compound & case & functional & remark & result \\
\hline
amorphous InGaZnO4 of low density (4.75 g/cm³) & O atom (neighbours Ga at 1.80 Å (which has 4 O), Ga at 1.84 Å (4 O), Zn at 2.03 Å (4 O)), defect-free, quenched sample 6, 1 eV broadening, energy scale calibrated to ZnO's measured peak & LAK with a full core hole on r2SCAN geometries & such values missed their lab check; a learned potential made the glass & oxygen K-edge photoabsorption onset (defined by σ reaching 0.25 Mb) 532.08 eV; center of mass of the O K-edge XAS spectrum between 528 and 548 eV 538.61 eV; photon energy hν of the single maximum in the O K-edge photoabsorption cross-section 536.3 eV \\
amorphous Ga-Zn oxide (Ga:Zn = 1:1) & O atom (neighbours Zn at 1.96 Å (which has 4 O), Zn at 1.98 Å (4 O), Zn at 2.02 Å (4 O), Zn at 2.09 Å (5 O)), defect-free, quenched sample 2, 1 eV broadening, energy scale calibrated to ZnO's measured peak & r2SCAN with half a core hole & such values missed their lab check; a learned potential made the glass & oxygen K-edge photoabsorption onset (defined by σ reaching 0.25 Mb) 532.05 eV; center of mass of the O K-edge XAS spectrum between 528 and 548 eV 538.66 eV; photon energy of the 1st of 2 absorption maxima at the oxygen K edge 534.1 eV; O K-edge absorption peak energy (2nd of 2 peaks) 537.9 eV \\
amorphous In-Ga-Zn oxide (In:Ga:Zn = 10:1:1) & O atom (neighbours Zn at 1.96 Å (which has 4 O), In at 2.15 Å (5 O), In at 2.27 Å (6 O), In at 2.33 Å (6 O); 2.14 Å from the defect) at an O vacancy (charge +2; the missing O was bonded to 2 In and 2 Zn; nearest metals Zn at 2.2 Å, In at 2.3 Å, In at 2.5 Å, Zn at 2.5 Å and In at 3.4 Å), 1 eV broadening, energy scale calibrated to ZnO's measured peak & r2SCAN with a full core hole & such values missed their lab check; a learned potential made the glass & oxygen K-edge photoabsorption onset (defined by σ reaching 0.25 Mb) 531.17 eV; center of mass of the O K-edge XAS spectrum between 528 and 548 eV 538.15 eV; photon energy of the 1st of 4 absorption maxima at the oxygen K edge 532.9 eV; O K-edge absorption peak energy (2nd of 4 peaks) 534.8 eV; hν at O K-edge XAS peak 3 of 4 536.9 eV; oxygen K-edge absorption peak energy (4th of 4 peaks) 538.6 eV \\
non-crystalline In–Ga–Zn oxide with [In]:[Ga]:[Zn] = 2:1:3 & mean spectrum of 8 random O atoms, melt-quench model no. 1, without defects, 1 eV smearing, energy calibration from the experimental ZnO peak position & r2SCAN with a full core hole & such values missed their lab check; a learned potential made the glass & oxygen K-edge photoabsorption onset (defined by σ reaching 0.25 Mb) 532.02 eV; center of mass of the O K-edge XAS spectrum between 528 and 548 eV 538.47 eV; photon energy of the 1st of 2 absorption maxima at the oxygen K edge 534.2 eV; O K-edge absorption peak energy (2nd of 2 peaks) 538.7 eV \\
non-crystalline In–Ga–Zn oxide with [In]:[Ga]:[Zn] = 2:2:1 & mean spectrum of 8 random O atoms, melt-quench model no. 6, without defects, 1 eV smearing, energy calibration from the experimental ZnO peak position & r2SCAN with half a core hole & such values missed their lab check; a learned potential made the glass & oxygen K-edge photoabsorption onset (defined by σ reaching 0.25 Mb) 531.83 eV; center of mass of the O K-edge XAS spectrum between 528 and 548 eV 538.87 eV; photon energy of the 1st of 2 absorption maxima at the oxygen K edge 534.3 eV; O K-edge absorption peak energy (2nd of 2 peaks) 538.3 eV \\
non-crystalline In-Zn oxide of metal composition In:Zn = 1:1 & O atom (neighbours Zn at 1.99 Å (which has 4 O), In at 2.10 Å (6 O), In at 2.23 Å (6 O), In at 2.28 Å (5 O)), melt-quench model no. 5, without defects, 1 eV smearing, energy calibration from the experimental ZnO peak position & LAK with a full core hole on r2SCAN geometries & such values missed their lab check; a learned potential made the glass & oxygen K-edge photoabsorption onset (defined by σ reaching 0.25 Mb) 531.82 eV; center of mass of the O K-edge XAS spectrum between 528 and 548 eV 538.18 eV; photon energy of the 1st of 2 absorption maxima at the oxygen K edge 534.0 eV; O K-edge absorption peak energy (2nd of 2 peaks) 537.6 eV \\
non-crystalline In-Ga oxide of metal composition In:Ga = 1:2 & O atom (neighbours Ga at 1.85 Å (which has 4 O), Ga at 1.93 Å (5 O), Ga at 1.93 Å (5 O); 3.09 Å from the defect) at an O vacancy (charge 0; the missing O was bonded to 3 Ga; nearest metals Ga at 1.6 Å, Ga at 1.7 Å, Ga at 2.3 Å, Ga at 2.9 Å and Ga at 3.1 Å), 1 eV smearing, energy calibration from the experimental ZnO peak position & LAK with a full core hole on r2SCAN geometries & such values missed their lab check; a learned potential made the glass & oxygen K-edge photoabsorption onset (defined by σ reaching 0.25 Mb) 532.26 eV; center of mass of the O K-edge XAS spectrum between 528 and 548 eV 539.03 eV; photon energy of the 1st of 3 absorption maxima at the oxygen K edge 534.8 eV; O K-edge absorption peak energy (2nd of 3 peaks) 541.6 eV; hν at O K-edge XAS peak 3 of 3 545.6 eV \\
amorphous Ga-Zn oxide (Ga:Zn = 2:1) & O atom (neighbours Zn at 1.83 Å (which has 3 O), Zn at 1.87 Å (4 O), Zn at 1.89 Å (4 O)), defect-free, quenched sample 6, 1 eV broadening, energy scale calibrated to ZnO's measured peak & r2SCAN with a full core hole & such values missed their lab check; a learned potential made the glass & oxygen K-edge photoabsorption onset (defined by σ reaching 0.25 Mb) 531.92 eV; center of mass of the O K-edge XAS spectrum between 528 and 548 eV 538.96 eV; photon energy of the 1st of 3 absorption maxima at the oxygen K edge 535.4 eV; O K-edge absorption peak energy (2nd of 3 peaks) 538.5 eV; hν at O K-edge XAS peak 3 of 3 545.8 eV \\
non-crystalline In–Ga–Zn oxide with [In]:[Ga]:[Zn] = 3:2:1 & O atom (neighbours Ga at 1.81 Å (which has 4 O), In at 2.10 Å (5 O), In at 2.18 Å (5 O), In at 2.61 Å (6 O)), melt-quench model no. 1, without defects, 1 eV smearing, energy calibration from the experimental ZnO peak position & LAK with a full core hole on r2SCAN geometries & such values missed their lab check; a learned potential made the glass & oxygen K-edge photoabsorption onset (defined by σ reaching 0.25 Mb) 531.89 eV; center of mass of the O K-edge XAS spectrum between 528 and 548 eV 538.72 eV; photon energy of the 1st of 4 absorption maxima at the oxygen K edge 533.7 eV; O K-edge absorption peak energy (2nd of 4 peaks) 536.8 eV; hν at O K-edge XAS peak 3 of 4 540.5 eV; oxygen K-edge absorption peak energy (4th of 4 peaks) 543.2 eV \\
amorphous Ga2O3 & O atom (neighbours Ga at 1.87 Å (which has 4 O), Ga at 1.91 Å (4 O), Ga at 1.92 Å (3 O); 3.22 Å from the defect) at an O vacancy (charge 0; the missing O was bonded to 3 Ga; nearest metals Ga at 1.4 Å, Ga at 1.7 Å, Ga at 2.5 Å, Ga at 3.3 Å and Ga at 3.4 Å), 1 eV smearing, energy calibration from the experimental ZnO peak position & r2SCAN with a full core hole & such values missed their lab check; a learned potential made the glass & oxygen K-edge photoabsorption onset (defined by σ reaching 0.25 Mb) 532.52 eV; center of mass of the O K-edge XAS spectrum between 528 and 548 eV 538.88 eV; photon energy of the 1st of 3 absorption maxima at the oxygen K edge 534.0 eV; O K-edge absorption peak energy (2nd of 3 peaks) 538.0 eV; hν at O K-edge XAS peak 3 of 3 546.3 eV \\
non-crystalline In-Zn oxide of metal composition In:Zn = 1:5 & O atom (neighbours Zn at 2.02 Å (which has 4 O), Zn at 2.06 Å (4 O), Zn at 2.07 Å (4 O), Zn at 2.11 Å (4 O), Zn at 2.16 Å (5 O)), melt-quench model no. 5, without defects, 1 eV smearing, energy calibration from the experimental ZnO peak position & r2SCAN with half a core hole & such values missed their lab check; a learned potential made the glass & oxygen K-edge photoabsorption onset (defined by σ reaching 0.25 Mb) 532.24 eV; center of mass of the O K-edge XAS spectrum between 528 and 548 eV 538.55 eV; photon energy of the 1st of 2 absorption maxima at the oxygen K edge 535.6 eV; O K-edge absorption peak energy (2nd of 2 peaks) 544.5 eV \\
amorphous In2O3 & O atom (neighbours In at 2.15 Å (which has 5 O), In at 2.16 Å (5 O), In at 2.27 Å (4 O), In at 2.33 Å (6 O); 2.94 Å from the defect) at an O vacancy (charge 0; the missing O was bonded to 3 In; nearest metals In at 1.9 Å, In at 2.0 Å, In at 2.3 Å, In at 2.5 Å and In at 3.4 Å), 1 eV smearing, energy calibration from the experimental ZnO peak position & r2SCAN with half a core hole & such values missed their lab check; a learned potential made the glass; it may ionize in a larger cell; includes a lasting rearrangement of the glass & oxygen K-edge photoabsorption onset (defined by σ reaching 0.25 Mb) 531.05 eV; center of mass of the O K-edge XAS spectrum between 528 and 548 eV 538.00 eV; photon energy of the 1st of 2 absorption maxima at the oxygen K edge 533.2 eV; O K-edge absorption peak energy (2nd of 2 peaks) 538.2 eV \\
amorphous In-Ga-Zn oxide (In:Ga:Zn = 3:1:1) & O atom (neighbours In at 2.10 Å (which has 6 O), Zn at 2.11 Å (4 O), In at 2.12 Å (5 O), In at 2.23 Å (6 O)), defect-free, quenched sample 8, 1 eV broadening, energy scale calibrated to ZnO's measured peak & r2SCAN with half a core hole & such values missed their lab check; a learned potential made the glass & oxygen K-edge photoabsorption onset (defined by σ reaching 0.25 Mb) 531.75 eV; center of mass of the O K-edge XAS spectrum between 528 and 548 eV 538.32 eV; photon energy of the 1st of 2 absorption maxima at the oxygen K edge 533.8 eV; O K-edge absorption peak energy (2nd of 2 peaks) 539.2 eV \\
non-crystalline Ga-Zn oxide of metal composition Ga:Zn = 1:5 & mean spectrum of 8 random O atoms, melt-quench model no. 6, without defects, 1 eV smearing, energy calibration from the experimental ZnO peak position & LAK with a full core hole on r2SCAN geometries & such values missed their lab check; a learned potential made the glass & oxygen K-edge photoabsorption onset (defined by σ reaching 0.25 Mb) 532.14 eV; center of mass of the O K-edge XAS spectrum between 528 and 548 eV 538.48 eV; photon energy hν of the single maximum in the O K-edge photoabsorption cross-section 534.8 eV \\
non-crystalline In-Ga oxide of metal composition In:Ga = 1:5 & O atom (neighbours Ga at 1.83 Å (which has 4 O), Ga at 1.84 Å (5 O), Ga at 2.02 Å (5 O)), melt-quench model no. 4, without defects, 1 eV smearing, energy calibration from the experimental ZnO peak position & LAK with a full core hole on r2SCAN geometries & such values missed their lab check; a learned potential made the glass & oxygen K-edge photoabsorption onset (defined by σ reaching 0.25 Mb) 532.17 eV; center of mass of the O K-edge XAS spectrum between 528 and 548 eV 538.97 eV; photon energy of the 1st of 3 absorption maxima at the oxygen K edge 533.8 eV; O K-edge absorption peak energy (2nd of 3 peaks) 539.1 eV; hν at O K-edge XAS peak 3 of 3 544.7 eV \\
non-crystalline In-Zn oxide of metal composition In:Zn = 1:2 & O atom (of a hydroxyl; neighbours In at 2.17 Å (which has 5 O), In at 2.33 Å (6 O), In at 2.34 Å (5 O); H at 0.970 Å; 0.97 Å from the defect) at interstitial H (charge +1; as a hydroxyl; nearest metals In at 2.5 Å, In at 2.5 Å, In at 2.6 Å, In at 2.7 Å and In at 3.5 Å), 1 eV smearing, energy calibration from the experimental ZnO peak position & r2SCAN with half a core hole & such values missed their lab check; a learned potential made the glass; includes a lasting rearrangement of the glass & oxygen K-edge photoabsorption onset (defined by σ reaching 0.25 Mb) 533.08 eV; center of mass of the O K-edge XAS spectrum between 528 and 548 eV 539.60 eV; photon energy of the 1st of 3 absorption maxima at the oxygen K edge 537.7 eV; O K-edge absorption peak energy (2nd of 3 peaks) 540.4 eV; hν at O K-edge XAS peak 3 of 3 544.8 eV \\
non-crystalline In–Ga–Zn oxide with [In]:[Ga]:[Zn] = 3:1:2 & O atom (neighbours Zn at 1.99 Å (which has 4 O), In at 2.14 Å (6 O), In at 2.23 Å (6 O), In at 2.25 Å (5 O)), melt-quench model no. 5, without defects, 1 eV smearing, energy calibration from the experimental ZnO peak position & LAK with a full core hole on r2SCAN geometries & such values missed their lab check; a learned potential made the glass & oxygen K-edge photoabsorption onset (defined by σ reaching 0.25 Mb) 531.54 eV; center of mass of the O K-edge XAS spectrum between 528 and 548 eV 538.48 eV; photon energy of the 1st of 3 absorption maxima at the oxygen K edge 533.1 eV; O K-edge absorption peak energy (2nd of 3 peaks) 538.0 eV; hν at O K-edge XAS peak 3 of 3 546.5 eV \\
non-crystalline Ga-Zn oxide of metal composition Ga:Zn = 1:2 & random O atom, defectless & r2SCAN with a full core hole & such values missed their lab check; a learned potential made the glass & site-averaged O K-edge XANES onset energy (56 sites, 0.25 Mb cross-section criterion, 1 eV broadening, energy scale aligned with the measured ZnO peak) 532.43 eV; 56-site minimum of the O K-shell photoabsorption threshold Eth (0.25 Mb crossing, 1 eV smearing, calibrated to the experimental ZnO peak position) 531.50 eV; highest site-resolved O K-edge NEXAFS onset (56 sites, threshold of 0.25 Mb, spectra broadened by 1 eV and calibrated to the experimental peak of ZnO) 533.28 eV; 1σ spread in the O K-edge onset energy across 56 sites 0.34 eV; O K-edge absorption onset averaged over the 12 sites bonded to 2 Ga and 1 Zn (0.25 Mb threshold, 1 eV broadening, calibrated to the measured ZnO peak) 532.59 eV; O K-edge absorption onset averaged over the 5 sites bonded to 2 Ga and 2 Zn (0.25 Mb threshold, 1 eV broadening, calibrated to the measured ZnO peak) 532.64 eV \\
non-crystalline Ga-Zn oxide of metal composition Ga:Zn = 5:1 & O atom (neighbours Ga at 1.85 Å (which has 5 O), Ga at 1.87 Å (4 O), Ga at 2.02 Å (5 O); 1.45 Å from the defect) at an O vacancy (charge +2; the missing O was bonded to 3 Ga; nearest metals Ga at 1.8 Å, Ga at 2.0 Å, Ga at 2.4 Å, Ga at 3.2 Å and Ga at 3.2 Å), 1 eV smearing, energy calibration from the experimental ZnO peak position & r2SCAN with half a core hole & such values missed their lab check; a learned potential made the glass & oxygen K-edge photoabsorption onset (defined by σ reaching 0.25 Mb) 532.64 eV; center of mass of the O K-edge XAS spectrum between 528 and 548 eV 539.47 eV; photon energy of the 1st of 5 absorption maxima at the oxygen K edge 534.5 eV; O K-edge absorption peak energy (2nd of 5 peaks) 537.4 eV; hν at O K-edge XAS peak 3 of 5 541.8 eV; oxygen K-edge absorption peak energy (4th of 5 peaks) 543.4 eV \\
non-crystalline In-Zn oxide of metal composition In:Zn = 2:1 & O atom (neighbours Zn at 2.00 Å (which has 4 O), Zn at 2.02 Å (5 O), In at 2.11 Å (6 O), In at 2.19 Å (6 O)), melt-quench model no. 1, without defects, 1 eV smearing, energy calibration from the experimental ZnO peak position & r2SCAN with half a core hole & such values missed their lab check; a learned potential made the glass & oxygen K-edge photoabsorption onset (defined by σ reaching 0.25 Mb) 531.45 eV; center of mass of the O K-edge XAS spectrum between 528 and 548 eV 538.71 eV; photon energy of the 1st of 3 absorption maxima at the oxygen K edge 532.8 eV; O K-edge absorption peak energy (2nd of 3 peaks) 536.9 eV; hν at O K-edge XAS peak 3 of 3 540.8 eV \\
non-crystalline In–Ga–Zn oxide with [In]:[Ga]:[Zn] = 1:4:1 & O atom (neighbours In at 2.08 Å (which has 5 O), In at 2.12 Å (5 O), In at 2.12 Å (6 O); 2.32 Å from the defect) at an O vacancy (charge +2; the missing O was bonded to 3 In and 1 Ga; nearest metals In at 2.4 Å, In at 2.5 Å, In at 2.5 Å, Ga at 2.5 Å and Ga at 3.2 Å), 1 eV smearing, energy calibration from the experimental ZnO peak position & r2SCAN with a full core hole & such values missed their lab check; a learned potential made the glass; includes a lasting rearrangement of the glass & oxygen K-edge photoabsorption onset (defined by σ reaching 0.25 Mb) 531.63 eV; center of mass of the O K-edge XAS spectrum between 528 and 548 eV 538.03 eV; photon energy of the 1st of 2 absorption maxima at the oxygen K edge 532.8 eV; O K-edge absorption peak energy (2nd of 2 peaks) 539.0 eV \\
non-crystalline In-Ga oxide of metal composition In:Ga = 3:1 & O atom (neighbours In at 2.07 Å (which has 5 O), In at 2.13 Å (6 O), In at 2.14 Å (5 O)), melt-quench model no. 8, without defects, 1 eV smearing, energy calibration from the experimental ZnO peak position & LAK with a full core hole on r2SCAN geometries & such values missed their lab check; a learned potential made the glass & oxygen K-edge photoabsorption onset (defined by σ reaching 0.25 Mb) 531.37 eV; center of mass of the O K-edge XAS spectrum between 528 and 548 eV 538.42 eV; photon energy of the 1st of 4 absorption maxima at the oxygen K edge 533.2 eV; O K-edge absorption peak energy (2nd of 4 peaks) 536.6 eV; hν at O K-edge XAS peak 3 of 4 541.1 eV; oxygen K-edge absorption peak energy (4th of 4 peaks) 544.3 eV \\
non-crystalline In–Ga–Zn oxide with [In]:[Ga]:[Zn] = 1:2:1 & O atom (neighbours Ga at 1.90 Å (which has 4 O), Ga at 1.94 Å (4 O), Zn at 2.11 Å (4 O), In at 2.39 Å (5 O)), melt-quench model no. 6, without defects, 1 eV smearing, energy calibration from the experimental ZnO peak position & r2SCAN with a full core hole & such values missed their lab check; a learned potential made the glass & oxygen K-edge photoabsorption onset (defined by σ reaching 0.25 Mb) 532.51 eV; center of mass of the O K-edge XAS spectrum between 528 and 548 eV 538.50 eV; photon energy of the 1st of 2 absorption maxima at the oxygen K edge 534.4 eV; O K-edge absorption peak energy (2nd of 2 peaks) 538.5 eV \\